First-principles data

At the LDA level, Ca2MgPAs [No. 36] (ε_biax = +0.8% in the (010) plane) shows a total energy per atom referenced to zero strain of 0.920 meV/atom and an average of the two in-plane principal stresses (tension taken as positive) of 0.831 GPa. At the PBEsol level, cuprite (cuprous oxide) (ε_biax = +2% in the (110) plane) shows a total energy per atom referenced to zero strain of 1.062 meV/atom and an average of the two in-plane principal stresses (tension taken as positive) of 0.749 GPa. According to PBEsol, LiScPtSi [F-43m] (+2% biaxial strain in the (001) plane) has a total energy per atom referenced to zero strain of 6.000 meV/atom and an average of the two in-plane principal stresses (tension taken as positive) of 3.454 GPa. According to PBEsol, FrGaO2 [No. 122] (ε_biax = -3.6% in the (001) plane) has a total energy per atom referenced to zero strain of 12.13 meV/atom and an average of the two in-plane principal stresses (tension taken as positive) of -2.892 GPa. According to rev-vdW-DF2, 2H-gallium(II) sulfide (+1.5% strain applied along the [0001] axis) has a total energy per atom referenced to zero strain of 0.289 meV/atom and a stress along the uniaxial loading direction (positive for tension) of 0.447 GPa. At the r2SCAN level, ordered Mo0.75W0.25O3 [No. 1] (ε_biax = +1.5% in the (001) plane) shows a total energy per atom referenced to zero strain of 1.260 meV/atom and an average of the two in-plane principal stresses (tension taken as positive) of 0.904 GPa. At the Stillinger-Weber (force field) level, Zn2Cd4SeTe5 [No. 156] (ε_biax = -1.5% in the (0001) plane) shows a total energy per atom referenced to zero strain of 4.121 meV/atom and an average of the two in-plane principal stresses (tension taken as positive) of -1.418 GPa. According to PET-MAD-S 1.6 (machine-learned potential), ZnS [P3m1] (-1% biaxial strain in the (10-10) plane) has a total energy per atom referenced to zero strain of 1.556 meV/atom and an average of the two in-plane principal stresses (tension taken as positive) of -1.321 GPa. At the r2SCAN level, Mg3ZnO4 [P4/mmm] (-1.5% uniaxial strain along [100]) shows a total energy per atom referenced to zero strain of 2.122 meV/atom and a stress along the uniaxial loading direction (positive for tension) of -4.703 GPa. According to Tersoff (force field), GeSi5 [No. 119] (-2.4% strain applied along the [001] axis) has a total energy per atom referenced to zero strain of 3.485 meV/atom and a stress along the uniaxial loading direction (positive for tension) of -2.239 GPa. According to r2SCAN, gallium antimonide-I (ε_biax = +2% in the (001) plane) has a total energy per atom referenced to zero strain of 6.333 meV/atom and an average of the two in-plane principal stresses (tension taken as positive) of 1.713 GPa. At the r2SCAN+D3(BJ) level, α-platinum dioxide [No. 186] (ε_biax = +1% in the (0001) plane) shows a total energy per atom referenced to zero strain of 3.178 meV/atom and an average of the two in-plane principal stresses (tension taken as positive) of 4.475 GPa. At the PET-OMAD-S (machine-learned potential) level, Hg4ZnSe2Te3 [Imm2] (+1.5% shear strain between [001] and [010]) shows a total energy per atom referenced to zero strain of 0.457 meV/atom and a τ of 0.317 GPa. At the EAM (force field) level, TaPd2Ni [No. 123] (ε_biax = -3.6% in the (001) plane) (remark: doubtful: it relaxed to a cell whose proportions differ from the given one's by over 8%) shows a total energy per atom referenced to zero strain of 43.15 meV/atom and an average of the two in-plane principal stresses (tension taken as positive) of -14.13 GPa. According to PET-OMAD-S (machine-learned potential), NiAs-type SnCu (ε_biax = +1.2% in the (10-10) plane) has a total energy per atom referenced to zero strain of 1.918 meV/atom and an average of the two in-plane principal stresses (tension taken as positive) of 1.418 GPa. At the r2SCAN level, ordered KBa0.5Sr0.5I3 [No. 146] (ε_biax = -1% in the (0001) plane) shows a total energy per atom referenced to zero strain of 0.493 meV/atom and an average of the two in-plane principal stresses (tension taken as positive) of -0.157 GPa.